Task: estimate the r2SCAN result for Ni<sub>5</sub>Zn<sub>4</sub>In [P4/mmm].
Answer: mean density of states in a window of roughly ±0.4 eV centred on E<sub>F</sub> 0.466 states/eV per atom

Q: What does r²SCAN+rVV10 give for Y3Co3In [Cmcm]?
A: The mean density of states in a window of roughly ±0.4 eV centred on E<sub>F</sub> is 0.846 states/eV per atom, the degree of spin polarisation around E<sub>F</sub> is -26.96 % and the largest single-site spin moment (m<sub>max</sub>) is 1.328 μB.